r2SCAN+rVV10 gives Ba2TiFeO6 [Fm-3m] an electronic DOS in a window of about ±0.4 eV centered on the Fermi energy of 0.166 states/eV per atom, a spin polarisation in the vicinity of the Fermi level of 89.90 % and a maximum spin magnetic moment on a single atom of 3.448 μB.

DFT (r2SCAN) gives a neutral O interstitial in Pt5Zn6 [Immm] (33-atom cell) an electronic DOS in a window of about ±0.4 eV centered on the Fermi energy of 0.238 states/eV per atom.

PBEsol+D3(BJ) predicts that Mg7CuSi4 [Cm] (middle pair) has an electronic DOS in a window of about ±0.4 eV centered on the Fermi energy of 0.294 states/eV per atom.

vdW-DF3-opt1 gives 211 MAX phase Nb2AlC an electronic DOS in a window of about ±0.4 eV centered on the Fermi energy of 0.379 states/eV per atom.

r2SCAN+rVV10 gives Re replacing Pt in PtCoO2 [R-3m] (1 in 7) an electronic DOS in a window of about ±0.4 eV centered on the Fermi energy of 0.238 states/eV per atom, a spin polarisation in the vicinity of the Fermi level of -7.80 %, a total spin moment m_s of the cell of 2.249 μB and a maximum spin magnetic moment on a single atom of 1.190 μB.

TM gives Co2CuAl2 [I4/mmm] an electronic DOS in a window of about ±0.4 eV centered on the Fermi energy of 0.665 states/eV per atom, a spin polarisation in the vicinity of the Fermi level of -48.36 % and a maximum spin magnetic moment on a single atom of 1.268 μB.

r2SCAN+SOC predicts that Ca replacing Mg (14-fold site) in Mg3Ag4Al [I4/mmm] (1 in 15) has an electronic DOS in a window of about ±0.4 eV centered on the Fermi energy of 0.241 states/eV per atom.

DFT (r2SCAN) gives Mg7Au [Fm-3m] (remark: doubtful) an electronic DOS in a window of about ±0.4 eV centered on the Fermi energy of 0.454 states/eV per atom.

DFT (PBEsol) gives Au2Cu8Si [C2/m] an electronic DOS in a window of about ±0.4 eV centered on the Fermi energy of 0.310 states/eV per atom, a G_VRH of 39.53 GPa, an E_Hill of 110.0 GPa, a polycrystalline Poisson's ratio ν (Hill average) of 0.392, a longitudinal sound velocity v_l (polycrystalline) of 4.450 km/s and a polycrystalline shear wave velocity of 1.877 km/s.

DFT (PBEsol) gives a neutral Zn vacancy defect in Mg4Zn3 [R-3] (28-atom cell) an electronic DOS in a window of about ±0.4 eV centered on the Fermi energy of 0.311 states/eV per atom.

DFT (r2SCAN) gives a neutral Sr vacancy defect in SrRh4Si3 [P4/mmm] (32-atom cell) an electronic DOS in a window of about ±0.4 eV centered on the Fermi energy of 0.347 states/eV per atom.

HSE12s predicts that Sn substituting for Ge (site 2 of 4) in Ta5V5Ge6 [Amm2] (1 in 12) has an electronic DOS in a window of about ±0.4 eV centered on the Fermi energy of 0.413 states/eV per atom.